band alignment (HSE06, as a correction to r2SCAN+rVV10) predicts that the (001) surface of AuAlF8 (P-1) (against: GaN) has a barrier for electrons from GaN by HSE06 of -4.58 eV, a barrier for holes from GaN by HSE06 of 4.92 eV and a limiting barrier from GaN by HSE06 of -4.58 eV.
HSE06 gives LiMgAlP2 (Pna21) a theoretical band gap of 2.53 eV.